When NbI5 + SiHCl3 → Nb(SiCl3)I4 + HI (silylation, gas phase) is calculated with ωB97X-D3(BJ), the r_Nb–Si (new bond in product 1) is 2.58 Å, the MBO(Nb–Si) for the new bond in the first product is 0.92, the q_Hirshfeld(Nb) in product 1 is 0.40 e, the interatomic distance R(H-I) of the newly created bond in the second product is 1.61 Å and the Mayer bond order of the new H-I bond in the second product is 0.99. We ran harmonic transition-state theory on r2SCAN+rVV10//rev-vdW-DF2 on the reaction Al(N(CH3)2)(dmap)* → Al(dmap)* + N(CH3)2* on Al/Cu-terminated η2-CuAl(001) (axes b < c < a) (dmap: 1-dimethylamino-2-propoxide) (remark: the same calculation in rev-vdW-DF2 missed its lab check on barriers) and found that its log10 of the forward rate coefficient in s⁻¹ at 200 °C is -0.2, its log10 of the forward rate coefficient in s⁻¹ at 300 °C is 2.3, its log10 of the forward rate coefficient in s⁻¹ at 400 °C is 4.0 and its log10 of the reverse rate constant in s⁻¹ at 300 °C, per site at unit coverages is 5.8.